Calculated properties

bare hexagonal La₂O₃(0001), ordered monolayer of the amine C4H11N (R-NH2 → RNH2*, R = butyl), 2-molecule cell, 4.99 molecules/nm² | optB88-vdW on rev-vdW-DF2 geometries (remark: not checked against measurements) | reaction energy per molecule relative to the uncoated surface and gas-phase molecules (negative = favorable) -0.98 eV
theta-alumina, vacancy-N pair (V_Al–N_O), charge state +1, S = 1/2, at the Al site coordinated by 4 O (mean bond length 1.77 Å) and the O site coordinated by 3 Al (mean bond length 1.83 Å), approximately C1 symmetry | PBEsol on HSE06 geometries | total aluminum spin population 0.04 electrons | total nitrogen spin population 0.68 electrons | total oxygen spin population 0.28 electrons
gaseous SnCl3(dmae), name: trichloro(2-dimethylaminoethoxo)tin | G0W0@ωB97X-D3(BJ)//ωB97X-D3(BJ) | ionisation energy of occupied level 1, counted from the highest, degenerate levels grouped 10.6 eV
amorphous Al₂O₃ on an amorphous InGa₃Zn₂O₈ substrate, O atom (bonded to 3 Al at 1.77 to 1.85 Å; 3.2 Å from the defect's centre; 3.5 Å into the amorphous Al2O3 from the interface) at an O vacancy (charge +2; 1.2 Å into the amorphous Al2O3 from the interface) in a stack | HSE06 ΔSCF (remark: atoms' shifts narrowly missed their lab check; one small model of the interface; includes a wider rearrangement of the stack; atoms move off their sites) | O 1s BE shift (reference: mean peak position inside the amorphous Al₂O₃, defect absent) 0.82 eV
reactant complex (RC) of the protolysis BBr₃(g) + CH₃CH₂OH(g) → BBr₂OCH₂CH₃(g) + HBr(g), singlet state | PBE0-D3(BJ)//ωB97X-D3(BJ) (remark: not checked against measurements) | H(298 K) − ΣH(free reactants, 298 K) -62.2 kJ/mol
MoO₂Cl₂ on GaN(0001) with 0.75 Cl per top Ga atom, undissociated, 0.95 molecules/nm² | rev-vdW-DF2//r²SCAN+rVV10 (remark: not checked against measurements; distant slab atoms move, so it may depend on the cell's size; the slab has an unscreened polarization field) | E_ads (negative for stable adsorption) -0.40 eV
gas-phase ion-pair formation e⁻ + ZrH(iPr)3 → Zr(iPr)3⁺ (rearranged) + H⁻ + e⁻ | PBE0-D3(BJ)//ωB97X-D3(BJ) (remark: not checked against measurements) | thermodynamic threshold (T = 0 K) 7.27 eV
HfZrO4 in Pc, Al on Hf's site next to W on Hf's site, polar orthorhombic phase, Hf and Zr in alternate (001) planes, charge +1, atom: W with 7 O at 1.84 to 2.24 Å, part of the defect | PBEsol ΔSCF on r²SCAN geometries (remark: such values missed their lab check, which had only other elements) | W 4f XPS chemical shift vs. W on the Hf site (q = +2) -0.30 eV
amorphous Al₂O₃ on an amorphous InGaZnO₄ substrate, O atom (bonded to 3 Al at 1.77 to 1.95 Å; 2.9 Å from the defect's centre; 2.7 Å into the amorphous Al2O3 from the interface) at an O vacancy with added S (charge 0; 5.3 Å into the amorphous Al2O3 from the interface) in a stack | HSE06 (remark: one small model of the interface) | IAO partial charge on O in the ground state -0.91 e
bixbyite indium oxide, Zn-N pair (Zn_In–N_O), charge +3, spin 1/2, on the In site with 6 O at a mean 2.19 Å, about C1 symmetry, nucleus: In with 6 O at 2.10 to 2.24 Å, 3.03 Å from the atom with the most spin | PBEsol on HSE06 geometries | indium-115 quadrupole coupling constant eQV_zz/h 156 MHz | spin-up minus spin-down electron count in the atom's Voronoi cell 0.011 electrons
hexagonal vanadium aluminum carbide in #194, Sc diffusion by exchange with a vacancy, replacing aluminum, with an aluminum-site vacancy as its partner | RPBE on r²SCAN geometries (remark: the same calculation in r2SCAN missed its lab check; an upper bound; diffusion in real samples may be far faster) | E_a for diffusion, equilibrium c_v, vs. bulk Al 3.49 eV
substitutional Mg at the Σ5(210)[001] symmetric tilt grain boundary in fcc Cu, GB coverage of one Mg atom per 0.14 nm², uniaxial strain along the GB normal at 0 K with no lateral strain, 30-site bicrystal supercell, shortest dimension 3.6 Å, 12 Å between GBs, zero strain at the solute-free bicrystal length, positive in tension | r²SCAN | σ_nn(ε = 18%) 13.1 GPa | σ_nn(ε = 18.75%) 13.1 GPa | σ_nn(ε = 19.5%) 13.1 GPa
Ni3Sn4 in C2/m, Ni3Sn4-type structure, axes b < c < a, β = 105°, in tension along [100], other stresses relaxed | r²SCAN | min. phonon freq. (12.5% tensile strain, small-supercell q-points, excl. Γ acoustic modes, imaginary if < 0) 0.55 THz
monoclinic zirconia, Ta-Sc pair (Ta_Zr–Sc_Zr), charge 0, atom: Sc with 7 O at 2.06 to 2.39 Å, part of the defect | PBEsol ΔSCF on r²SCAN geometries (remark: such values missed their lab check, which had only other elements) | Sc 2p XPS chemical shift vs. Sc on the Zr site (q = -1) 0.24 eV
Si-Br scission by HF₂⁻ (aq., Si(SiH₃)₃-Br cluster for post-halogen-etch Si), explicit solvation by 2 further H2O, 1 mol dm⁻³ etchant, by an associative mechanism | ωB97M-V/SMD//B3LYP-D4 (remark: this method missed its lab check) | ΔE_el(separated reactants → reactant complex) -37.3 kJ/mol | electronic energy of the intermediate (IM, adduct) relative to the separated-reactant asymptote -78.9 kJ/mol | relative electronic energy of the product complex (separated reactants set to zero) -94.4 kJ/mol
(0001) surface of LaF₃, reaction La(CH3CN)* + CH3CN(g) → La(CH3CN)2* at a top La atom (originally bonded to 9 F), cell area 1.33 nm² | ωB97M-V//r²SCAN+rVV10 (remark: not checked against measurements; a state may be metastable) | ligand-uptake reaction energy -0.01 eV
bare buckled-dimer Ge(100)-p(2×2) surface, band of the Mo-O stretch of O bonded to Ge and Mo (one mode per cell) at the reacting site after the step MoO2Cl2 → MoO2Cl* + Cl*, simulation cell of 1.3 nm² | rev-vdW-DF2 (remark: the product may have lower forms) | harmonic frequency ω 668 cm^-1
a-InGaO (In:Ga = 2:1), O atom (bonded to 2 In and 1 Ga; 2.63 Å from the defect) at an O vacancy holding one H (charge -1; as H on metal; the missing O was bonded to 4 In; nearest metals In at 2.0 Å, In at 2.2 Å, In at 2.4 Å, In at 2.6 Å and Ga at 3.4 Å) | r²SCAN (remark: such values missed their lab check; a learned potential made the glass; it may ionize in a larger cell; metals trap two of the electrons, and in HSE06 such forms are almost never as stable as charge +1; includes a lasting rearrangement of the glass) | C_Q (e²qQ/h) of ¹⁷O 4.59 MHz | EFG asymmetry parameter η 0.65
a-Al-Sn-Zn-O (Al:Sn:Zn = 1:2:4) containing an H_i defect | DD-PBE0 (remark: a learned potential made the glass; not checked against measurements; some of its traps are shallow in r2SCAN, and may ionise in a larger cell) | site-to-site standard deviation of the energy difference between the OH configuration with two adjacent trapped electrons and the hydride configuration (q = -1) 0.42 eV
the reaction ScI* + H* → Sc* + HI* on Sc/Si-terminated ScSi(010) (axes c < a < b) | rev-vdW-DF2 (remark: the saddle is mainly another motion than the bond's breaking) | TS Sc···I distance (bond cleavage) 4.32 Å | I-H bond length in the transition state (forming bond) 1.75 Å | abs(ν_imag) at the TS, rigid slab 279 cm^-1 | q_ads(TS), net Bader charge -0.07 e | zero-point energy contribution to the forward activation barrier -0.06 eV
gas-phase dissociation La(OH)(OEt)2⁻ → La(OH)(OEt) + OEt⁻ | ωB97M-V//ωB97X-D3(BJ) (remark: not checked against measurements) | ΔE of dissociation at 0 K 3.40 eV
antipolar orthorhombic (Pbca) Hf0.5Zr0.5O2 with La on 12.5% of the cation sites and Mo on 6.25% of the cation sites, stress-free, one quasi-random Hf13Zr13La4Mo2O64 cell | r²SCAN (remark: not checked against measurements) | energy relative to the polar o-phase (Pca2_1) 11.1 meV per formula unit
interstitial Cl near the interface of HfO2/SiO2 on Si(001) (model 2), 1.7 Å into the amorphous SiO2 from interface 4, the lower (001) face of Si against SiO2, bonded to 1 Si at charge +1, bonded to 1 Hf + 1 Si at charge -1 | HISS (remark: one site in one model; shallow levels aren't counted; its rebonding leaves an atom further out short of a bond; its depth differs with its charge) | preferred charge state for a Fermi level at the Si valence-band edge 1 e | thermodynamically stable charge state for E_F at the Si CBM -1 e
zinc-blende gallium arsenide, Y at the Ga position, uncharged | HSE06 (partly with r²SCAN force constants) + T-matrix (remark: not checked against measurements; from a small supercell, whose images affect the defect strongly) | lowest phonon resonance frequency (sharp or broad resonance) in the scattering phase shifts 1.5 THz